DFT results

| compound | case | functional | remark | result |
|---|---|---|---|---|
| sinoite (Si₂N₂O) | F_O, charge state -1, C1 symmetry | RPBE at r2SCAN's lattice | - | length of the defect's F-Si bond 1.799 Å |
| amorphous SiO2 with one OH group to six Si (modelled as Si36O75H6) | one CO molecule | PBE0-D3(BJ) on r2SCAN+rVV10 geometries | not checked against measurements; the glass is a bond-switching model | median over 5 cells of the minimum solution energy (relative to the free gas, negative if bound) -0.33 eV |